compound, symmetry, case, method, ε∞ (isotropic average), directionally averaged long-wavelength refractive index, optical birefringence (extraordinary minus ordinary)
Zn3Al2S5Se, "R3, no. 146", -1.5% isotropic strain within the (0001) plane, EV93, 5.074, 2.252, 0.032